Simulation summary

tetragonal ReMoB<sub>2</sub> (I-4m2), (1,1) superlattice
functional: MACE-MPA-0 (machine-learned potential)
formation energy per atom: -0.3 eV per atom

3R-MoS2 (R3m)
functional: r²SCAN+D3(BJ)
formation energy per atom: -1.1 eV per atom
experiment: MoS2 (P63/mmc): formation enthalpy -64.96 kcal/mol

trigonal MgCo<sub>2</sub>Zn<sub>3</sub>Si<sub>2</sub> (P3m1)
functional: DFT (r2SCAN)
formation energy per atom: -0.2 eV per atom

orthorhombic MgSiAsP (I2<sub>1</sub>2<sub>1</sub>2<sub>1</sub>), (1,1) superlattice
functional: hybrid DFT (HSE06)
formation energy per atom: -0.4 eV per atom

hexagonal VNiGe (P-6m2)
functional: DFT (r2SCAN)
formation energy per atom: -0.3 eV per atom

rhombohedral NbTaCo<sub>3</sub>Ir (R3m)
functional: hybrid DFT (HSE06)
remark: doubtful
formation energy per atom: -0.3 eV per atom

monoclinic Ca<sub>4</sub>AgAuO<sub>6</sub> (C2/m), (2,2) superlattice
functional: SevenNet-l3i5 (machine-learned potential)
formation energy per atom: -2.0 eV per atom

Ba2Ca2SeSTe2 (P-1), superlattice with 2/2 periodicity
functional: DFT-PBEsol
formation energy per atom: -1.9 eV per atom

tetragonal TiMnCo<sub>4</sub>Sn<sub>2</sub> (P4/nmm), (2,2) superlattice
functional: DFT (r2SCAN)
formation energy per atom: -0.3 eV per atom

Li2Nb2FeRuPb2 (P-4m2), 1 + 1 superlattice
functional: DFT (r2SCAN)
formation energy per atom: 0.0 eV per atom

tetragonal ZrTiIr<sub>4</sub>Cu<sub>2</sub> (P4/mmm), (2,2) superlattice
functional: MS-PBEl
remark: doubtful: it includes the strain energy of another functional's geometry
formation energy per atom: -0.5 eV per atom

HfPdNiGa (F-43m)
functional: RPA@r²SCAN
formation energy per atom: -0.6 eV per atom